Computed values

Calculations on the removal of one surface atom as GeCl2(g) on H-saturated Ge(110) (one H bonded to each top Ge atom) after 2.9 HCl per nm² have been adsorbed (surface unit cell of 1.36 nm²) with RPBE//r²SCAN+rVV10 (remark: not checked against measurements; a rebuilt layer, which a real surface needn't reach; an upper bound) yield a lowest-energy removal cost among the sites examined, any ligands taken off the surface of 0.11 eV.

Calculations on a gain peak (mostly the antisymmetric deformation of CH3 bonded to Si) in the infrared difference spectrum (after less before, reacting groups only, field normal to the surface, 20 cm-1 line width) of the step N-H* + SiMe3(NMe2) → N-SiMe3* + HNMe2 on amorphous Si3N4 with 4.3 NH2 and 4.3 NH per nm² (1.2 nm² cell) with r²SCAN+rVV10 (remark: not checked against measurements; one small patch, and a learned potential made the glass; the product may have lower forms) yield an IR intensity increase ΔI per cell, as one line of the same peak height of 3.5 km/mol.